DFT results

LC-ωPBE gives MgHg₅Se₄Te₂ in P3m1 ((0001) biaxial strain, ε = +2%) an average volume per atom of 30 A^3/atom.
vdW-DF3-opt2 predicts that CaCdAl₈O₁₄ in C2 (uniaxially strained by +1.5% along [010]) has an average volume per atom of 13 A^3/atom.
PET-OMat-S (machine-learned potential) predicts that Sc₂CoIn in P4/mmm has an average volume per atom of 19 A^3/atom.
MACE-MPA-0+D3(BJ) (machine-learned potential) gives Sc2SiGeSe6 in R3 (-3% biaxial strain in the (0001) plane) an average volume per atom of 23 A^3/atom.